First-principles data

We ran vdW-DF-C09 on neutral Nb(Mo) (site 1 of 3) in Mo7Nb (R-3m) (32-atom cell, Nb-rich) (remark: doubtful: it includes the strain energy of another functional's geometry) and found that its defect formation energy is -0.41 eV.
We ran GGA-PBEsol on the (100) surface of GaAl3BAs5 (Imm2) (7.7 Å film) and found that its ionization potential is 4.95 eV.
We ran GGA-PBEsol on the (100) surface of TiPd5Cu2 (I4/mmm) (3.9 Å film) (remark: doubtful) and found that its density of states within about 0.2 eV of the Fermi level is 0.296 states/eV per atom.
We ran HSE on Cu3SrO4 (Cmmm) (remark: doubtful) and found that its net moment is 0.12 μB per atom.